First-principles data

When an Li adatom on monolayer 1H-MoS2 (free-standing, one S vacancy in the upper face) under 2% biaxial tension (landing site for approach from below) is calculated with r²SCAN+rVV10, the Li Bader charge is 0.91 e, the Hirshfeld spin moment of Li is 0.00 μB, the total spin magnetic moment is 1 μB, the nearest-neighbor Li–S distance is 2.38 Å and the nearest-neighbor Li–Mo distance is 2.96 Å.
We ran r²SCAN on interstitial Li in amorphous Ta50Si20N30 (largest-void insertion with ionic relaxation, mean of the per-site values) (remark: a learned potential made the glass) and found that its Li Bader charge at the local minimum is 0.83 e, its volume of the Bader basin of Li at its resting site is 2.8 Å3, its magnetic moment of Li at rest is 0.0 μB and its shortest interatomic distance from Li after relaxation is 2.02 Å.
When a single Li adatom on freestanding graphene with a four-atom hole (one C and its three neighbours) passivated by one H per rim atom (6 rim atoms) (in its adsorbed configuration) is calculated with r²SCAN+rVV10, the Li Bader charge is 0.90 e, the Hirshfeld spin moment of Li is 0.00 μB, the total spin magnetic moment is 1 μB and the nearest-neighbor Li–C distance is 2.17 Å.
We ran r²SCAN on Li_Zn at the PSF on the (11-20) plane in zinc(II) oxide (ZnO) (P6_3mc, no. 186) (fault vector 1/2[1-101], defect charge q = -1) and found that its net atomic charge of Li from Bader analysis, site nearest the fault plane is 0.90 e, its dNN(Li), site closest to fault plane is 1.937 Å, its Bader charge of Li far from the fault is 0.89 e and its shortest interatomic distance to Li at a site far from the fault is 1.975 Å.
When one Li atom on free-standing pristine monolayer 1H-WSe2, at 4% biaxial tension (in its adsorbed configuration) is calculated with r²SCAN+rVV10, the Li Bader charge is 0.90 e, the nearest-neighbor Li–Se distance is 2.50 Å and the nearest-neighbor Li–W distance is 3.06 Å.
We ran r²SCAN on interstitial Li in amorphous Si4O5N2 (in the 0 charge state, mean over the most stable site of each cell) (remark: a learned potential made the glass; charge or spin leaves the guest in some cells) and found that its Li Bader charge is 0.92 e and its total spin magnetic moment is 1 μB.
We ran r²SCAN on Li migration by the vacancy mechanism in TaC (Fm-3m) (on Ta's site, paired with a vacancy of Ta) and found that its QTAIM charge of Li in the ground-state configuration is 0.88 e, its μ(Li) in the lowest-energy state is 0.0 μB, its defect-induced volume change upon relaxation, lowest-energy state is -3.9 Å3 and its closest Li-C contact in the lowest-energy structure is 2.26 Å.
When Li/1H-WS2 free-standing monolayer with two adjacent top-face S monovacancies (one Li atom) (landing site for approach from below) is calculated with r²SCAN+rVV10, the Li Bader charge is 0.91 e, the Hirshfeld spin moment of Li is 0.00 μB, the total spin magnetic moment is 1 μB, the nearest-neighbor Li–S distance is 2.37 Å and the nearest-neighbor Li–W distance is 3.03 Å.
We ran r²SCAN on an extra Li atom in hydrogenated amorphous silicon carbonitride (SiCN:H) with 39% H (charge +1, mean over cells' lowest sites) (remark: the glass is a bond-switching model) and found that its Li Bader charge is 0.90 e and its total spin magnetic moment is 0 μB.
We ran r²SCAN on an extra lithium atom in a borosilicate glass with four B to 15 Si atoms (net charge +1, mean of the cells) (remark: the glass is a bond-switching model) and found that its QTAIM charge of Li at the start of migration is 0.92 e, its total magnetic moment in the initial state of migration is 0 μB, its closest-atom distance from Li at the starting site for migration is 1.94 Å and its strain energy of the amorphous host at the initial state of the hop is 0.52 eV.
When individual Li atom on a free-standing 1H-TaS2 monolayer in which O occupies one S site of the upper S plane (landing site when arriving from above) is calculated with rev-vdW-DF2, the Li Bader charge is 0.91 e, the Hirshfeld spin moment of Li is 0.00 μB, the total spin magnetic moment is 0 μB, the nearest-neighbor Li–O distance is 1.88 Å, the nearest-neighbor Li–S distance is 2.52 Å and the nearest-neighbor Li–Ta distance is 3.11 Å.
We ran r²SCAN+rVV10 on a single Li adatom on free-standing monolayer h-BN with a six-atom ring vacancy (in its adsorbed configuration) and found that its Li Bader charge is 0.91 e, its Hirshfeld spin moment of Li is 0.12 μB, its total spin magnetic moment is 1 μB, its nearest-neighbor Li–N distance is 2.04 Å and its nearest-neighbor Li–B distance is 2.31 Å.